First-principles data

At the r2SCAN-D4/SMD//B3LYP-D4 level, Si–O bond cleavage in Si(OH)3-OAl(OH)2(H2O) (aluminum silicate cluster model) by HF in aqueous solution (1 M etchant, 3 more waters treated explicitly, associative channel) (remark: this method missed its lab check; the change with temperature is unreliable; the metal has fewer neighbors than in many solids, so may react far more easily than its film; the metal may hold too few waters; forms with a further bridge, which can be much lower, were left out) shows a log10(k_Eyring/s⁻¹) per bond at 80 °C with 1 mol/L etchant of 4.6.
According to LC-ωPBE-D3(BJ)/SMD//B3LYP-D4, the aqueous cleavage of the Si-Si bond of Si(GeH3)2(OH)-SiH3 (a cluster model of SiGe) by HF2⁻ (3 further explicit waters, etchant at 1 mol/L, associative path) (remark: this method missed its lab check; the change with temperature is unreliable) has a log10(k_Eyring/s⁻¹) per bond at 80 °C with 1 mol/L etchant of -3.1.
At the PBE0-D3(BJ)/SMD//B3LYP-D4 level, the Ge-O hydrolysis step in acidic wet etching of GeO2 (modeled by the Ge(OH)3-OGe(OH)3 cluster) with aqueous H3O⁺ (1 M etchant, 3 more waters treated explicitly, associative channel) (remark: this method missed its lab check; the change with temperature is unreliable; probably too high, as the hydronium must stay beside the bond) shows a log10(k_Eyring/s⁻¹) per bond at 80 °C with 1 mol/L etchant of 3.1 and a log10(k_Eyring/s⁻¹) per bond at 160 °C with 1 mol/L etchant of 2.8.
According to PBE0-D3(BJ)/SMD//B3LYP-D4, the breaking of the Ga-N bond in a cluster model of GaN, Ga(OH)2(H2O)-NH2, on reaction with HBr in the aqueous phase (microsolvated by 3 additional H2O, c(preassociated etchant) = 1 mol/L, entering ligand first adds to the metal center) (remark: this method missed its lab check; the change with temperature is unreliable; the metal has fewer neighbors than in many solids, so may react far more easily than its film; the metal may hold too few waters; ωB97M-V's barriers on metals are below measured ones) has a log10 of the reaction rate per bond in 1/s from the Eyring equation at 80 °C with the preassociated etchant complex at 1 M of 6.6.
According to r2SCAN-D4/SMD//B3LYP-D4, F⁻-induced rupture of the Si–Si bond in the model silicon cluster Si(OH)3-SiH3 in water with NH4⁺ present (associative mechanism, 3 additional explicit waters, preformed etchant complex at 1 mol/L) (remark: this method missed its lab check; the change with temperature is unreliable) has a log10 of the reaction rate per bond in 1/s from the Eyring equation at 80 °C with the preassociated etchant complex at 1 M of 3.2.
At the LC-ωPBE-D3(BJ)/SMD//B3LYP-D4 level, the aqueous oxidation of the Si-Si bond of Si(SiH3)F2-SiH3 (a cluster model of silicon) by H2O2 with F⁻ (3 further explicit waters, etchant at 1 mol/L, its parts already together, multistep oxidation) (remark: this method missed its lab check; the change with temperature is unreliable) shows a log10 of the reaction rate per bond in 1/s from the Eyring equation at 80 °C with the preassociated etchant complex at 1 M of 3.0.
According to LC-ωPBE-D3(BJ)/SMD//B3LYP-D4, the aqueous cleavage of the Si-C bond of Si(OH)3-C2H5 (a cluster model of a low-k film, as made or after a plasma) by OH⁻ (3 further explicit waters, etchant at 1 mol/L, associative path) (remark: this method missed its lab check; the change with temperature is unreliable) has a log10(k_Eyring/s⁻¹) per bond at 80 °C with 1 mol/L etchant of -10.7.
According to LC-ωPBE-D3(BJ)/SMD//B3LYP-D4, F⁻ attack on a MoO2(OH)-OMoO2OH cluster representing MoO3 with Mo–O bond rupture in aqueous medium (with 3 extra explicit water molecules and 1 M etchant, route where the new group first attaches to the metal) (remark: this method missed its lab check; the change with temperature is unreliable; the vibrations don't confirm a saddle; the metal has fewer neighbors than in many solids, so may react far more easily than its film; the metal may hold too few waters; ωB97M-V's barriers on metals are below measured ones; forms with a further bridge, which can be much lower, were left out) has a log10(k_Eyring/s⁻¹) per bond at 80 °C with 1 mol/L etchant of 9.0.